DFT results

DFT-r2SCAN gives SrAuCuSi2 (I-4m2) a formation enthalpy of -0.45 eV/atom.
DFT-HSE06 predicts that La2SbO2 (I4/mmm) (remark: doubtful: it includes the strain energy of another functional's geometry) has a formation enthalpy of -2.83 eV/atom.
WC predicts that a Zn substitutional on Pd in Sc4PdNi2Cu (R-3m) (1 in 4) (remark: doubtful: it includes the strain energy of another functional's geometry) has a substitution energy of 1.12 eV.
r2SCAN+SOC gives the Ba2Si (010) surface (Pnma) (5.3 Å film) (remark: doubtful: it includes the strain energy of another functional's geometry) a surface formation energy of 0.35 J/m².